Formula	Case	Theory	Remark	Result
hydroxylated α-cristobalite SiO<sub>2</sub>(101) (single silanols, 4.9 OH/nm²)	reaction Ga-O-H* + GaMe3 → Ga-O-GaMe2* + CH4 (next cycle's ligand exchange; following O-H* + GaMe3 → O-GaMe2* + CH4 and then O-GaMe2* + H2O → O-GaMe(OH)* + CH4 and then O-GaMe(OH)* + H2O → O-Ga(OH)2* + CH4; the grafted Ga is bonded to one O and one OH of the surface), in-plane supercell area of 1.63 nm²	r2SCAN+rVV10	not checked against measurements; the starting surface has a lower form	adsorption energy before reaction (negative if bound) -0.99 eV; reaction energy (from the separated reactants to the separated products) -1.28 eV; reaction energy (from the separated reactants to the separated products, at the best site found) -1.43 eV; reaction energy (from the separated reactants to the adsorbed products, before desorption) -1.44 eV; desorption energy of the gaseous product 0.16 eV
Cl_O defect in a-Ga-Zn-O (Ga/Zn = 1/2)	oxygen site, original nearest neighbors: Ga 1.85 Å, Zn 1.97 Å, Zn 2.02 Å, Zn 2.12 Å	HSE06 (relaxed in HSE06)	a learned potential made the glass; not checked against measurements; one site in one model	Fermi level, counted upwards from the conduction band minimum, at which the ion takes two electrons and parts into a neutral O vacancy and a distant ion (charge +1) -0.09 eV
N<sub>2</sub>H<sub>4</sub> on the (0001) surface of ruthenium precovered with 9.8 CO species per nm²	in-plane cell area 1.02 nm²	rev-vdW-DF2	-	shortest bond from adsorbate N to surface Ru 2.21 Å; N-H bond length within the adsorbate 1.03 Å; N-N bond length within the adsorbate 1.47 Å
4H-SiC	pair made of an oxygen-for-carbon substitution and a boron-for-silicon substitution, 4H polytype, charge +1, Cs symmetry, local vibrational mode: the highest of 2, mostly of atoms other than the defect's B and O, in a phonon gap	PBEsol at r2SCAN's lattice	its lab check passed, but had no case like this	harmonic wavenumber 691 cm-1